crystal	space group	system	functional	remark	result
Si4O5N2 on Si(001)	-	O atom (bonded to 2 Si at 1.62 to 1.65 Å with an angle of 168°; 4.4 Å from the defect's centre; 0.5 Å into the amorphous Si4O5N2 from the interface) at an O vacancy with added H (charge 0; spin moment 1 μB; 0.3 Å into the amorphous Si4O5N2 from the interface) in a stack	HSE06	one small model of the interface	intrinsic-atomic-orbital (IAO) charge of O (ground state) -0.90 e
α-cristobalite SiO2(101) terminated by 4.9 non-geminal single silanol groups per nm²	-	reaction Cr(CO)6 → Cr(CO)5* + CO (neutral ligand's displacement), A = 1.63 nm² per surface cell	r²SCAN+rVV10	-	length of the new Cr-O bond in the product 2.18 Å
hydroxylated m-HfO2(-111) with terminal and bridging OH coverages of 2.3 and 2.3 nm⁻²	-	O atom (bonded to C) of intact adsorbed Co(CO)3(NO), θ = 0.76 nm⁻²	r²SCAN ΔSCF on r²SCAN+rVV10 geometries	its lab check passed, but had no case like this; a bond of the surface opens	core-level O 1s binding energy (from the vacuum level of the adsorbate-free surface, calibrated to one measured line) 538.36 eV; core-level O 1s binding-energy shift (relative to the substrate's own line) 3.15 eV; initial-state part of the O 1s shift (relative to the substrate's own line) 2.31 eV; final-state (screening) part of the O 1s shift (relative to the substrate's own line) 0.84 eV
diamond cubic Si	-	Zn–Cr complex (Zn_Si–Cr_i), charge -1, spin 5/2, about C3v symmetry, nucleus: Si with 4 Si at 2.32 to 2.36 Å, 4.83 Å from the atom with the most spin, mean of 3 alike	HSE06	the isotropic part lacks core polarization	isotropic ²⁹Si hyperfine coupling a -8.08 MHz; axial ²⁹Si hyperfine coupling b (A∥ = a + 2b) -0.40 MHz
alpha-Al2O3	R-3c	Ga on Al's site next to Si on Al's site, charge +1, C1 symmetry	r2SCAN	-	mean distance from Si to 3 O neighbours (for the defect's Si) 1.763 Å; net spin moment 0 μB
hydrogen ingress at the Si/Ti-terminated (210) face of TiSi	-	axes b < c < a, the most weakly bound atom of an adsorbed layer of 10.3 H atoms/nm² (10 per cell), with the others left on the surface, from its most stable site up to 2.15 Å deep to that 2.15 to 4.3 Å deep	rev-vdW-DF2	not checked against measurements; the saddle leads to a state with another adatom moved	overall barrier (without zero-point energy) 0.89 eV; zero-point correction to the barrier 0 eV; rate prefactor (300 °C) 1e+13 s⁻¹
the reaction Mo((CH3)3CN)2(N(CH3)2)2* → Mo((CH3)3CN)2(CH3NCH2)(N(CH3)2)* + H* on Mo(321) precovered with 5.4 CH3 per nm²	-	1.67 nm² cell	optB88-vdW//rev-vdW-DF2	the same calculation in rev-vdW-DF2 missed its lab check on clean surfaces' barriers; the layer rearranges into a higher form than its reference, and a lower one may exist; an adsorbed state may be short-lived; the barrier may be far too high, as the path may not begin at the reactant's lowest pose; the search may have missed a lower arrangement of the layer	activation barrier from the adsorbed reactant 1.34 eV
baddeleyite (ZrO2)	-	Pt substitutional on Zr, charge +1, spin 1/2, about C1 symmetry, nucleus: O with 1 Pt at 2.00 Å and 3 Zr at 2.18 to 2.34 Å, 3.93 Å from the atom with the most spin	PBEsol on HSE06 geometries	-	isotropic ¹⁷O hyperfine coupling a 0.56 MHz; axial ¹⁷O hyperfine coupling b (A∥ = a + 2b) -6.92 MHz; quadrupole coupling eQVzz/h of ¹⁷O -5.43 MHz; net spin on the atom (in its Voronoi cell) 0.038 electrons